Task: estimate the r²SCAN result for Al substituting for Si in Ba2Ga3Si [P-6m2] (1 in 4).
Answer: energy of substitution 0.12 eV

Task: estimate the rVV10 result for a Bi-on-Pt substitution (Bi$_{Pt}$) (site 1 of 2) in Pt$_{3}$S$_{8}$V [P$\bar{3}$m1] (1 in 9).
Answer: energy of substitution 1.41 eV

Q: What does HSE06 give for a Cl-on-S substitution (ClS) (site 4 of 4) in ordered In$_{1.5}$Ga$_{0.5}$S$_{2}$Te [Cm] (1 in 12)?
A: The energy of substitution is 0.20 eV.

Q: What does HSE06 give for Al substituting for Si in Zr5Sn3Si [P63/mcm] (1 in 4)?
A: The energy of substitution is 1.05 eV.